Crystal  Method  Remark  Result
amorphous Si58Mg22Na12P8 oxide  r2SCAN  a learned potential made the glass  static dielectric constant 5.53
a-(HfO2)0.863(Al2O3)0.053(ZrO2)0.084  r²SCAN with HSE06's shift  a learned potential made the glass  computed Tauc gap 5.52 eV; refractive index at 633 nm 2.074